Computed values

* monoclinic In4Te5O (Cm, no. 8): SevenNet-l3i5+D3(BJ) (machine-learned potential) volume per atom 34 Å³ per atom
* rhombohedral In3BiO6 (R3, no. 146): SevenNet-0+D3(BJ) (machine-learned potential) volume per atom 14 Å³ per atom
* hexagonal Zn2MgO3 (P63mc, no. 186), at 12 GPa: PBEsol volume per atom 11 Å³ per atom
* CuPt-type Ga2AsSb: PBE volume per atom 27 Å³ per atom
* trigonal In3BN4 (P3m1, no. 156): GFN1-xTB (tight binding) volume per atom 14 Å³ per atom
* monoclinic AgH4InO4 (P2/m, no. 10): PBE+D3(BJ) volume per atom 10 Å³ per atom
* tetragonal NbTaTiC3 (I4mm, no. 107), +1% uniaxial strain along [110]: PBE volume per atom 11 Å³ per atom
* trigonal W2N (P-31m, no. 162): PBE volume per atom 12 Å³ per atom